Calculated properties

r²SCAN + a Boltzmann size-effect model run on PtCd in P4/mmm, (001) single crystal, in-plane transport perpendicular to [100], fully diffuse surface scattering (p = 0) (remark: not checked against measurements; its bulk resistivity comes from a calculation that missed its lab check) finished: thin-film resistivity at 295 K (5 nm thick) = 21.0 μΩ cm, thin-film resistivity at 295 K (10 nm thick) = 13.4 μΩ cm, thin-film resistivity at 295 K (20 nm thick) = 9.01 μΩ cm
r²SCAN + a Boltzmann size-effect model run on delta-Pd2Al3, J ∥ [-12-10] on (10-11), single crystal, Fuchs-Sondheimer-type diffuse surfaces with p = 0 (remark: not checked against measurements; its bulk resistivity comes from a calculation that missed its lab check) finished: thin-film resistivity at 295 K (5 nm thick) = 17.1 μΩ cm, thin-film resistivity at 295 K (10 nm thick) = 11.8 μΩ cm, thin-film resistivity at 295 K (20 nm thick) = 8.84 μΩ cm